DFT results

Calculations on a Si dangling bond (backed by two Si and one Ge) with added F near the interface of HfO2/SiO2 on Si0.75Ge0.25(001) strained to Si (distance into Si0.75Ge0.25 from interface 1: 0.5 Å (upper (001) face of Si0.75Ge0.25, SiO2 overlayer)) with HSE06 hybrid DFT (remark: one site in one model; the site was built around H, so may be tight; a lower structure may be missing; not checked against measurements) yield a binding energy (positive if bound) relative to interstitial F 6.5 Å into the Si0.75Ge0.25 (Fermi level at the VBM of Si0.75Ge0.25) of 2.64 eV, a binding energy (positive if bound) relative to interstitial F 6.5 Å into the Si0.75Ge0.25 (Fermi level at mid-gap of Si0.75Ge0.25) of 3.09 eV and a binding energy (positive if bound) relative to interstitial F 6.5 Å into the Si0.75Ge0.25 (Fermi level at the CBM of Si0.75Ge0.25) of 2.64 eV.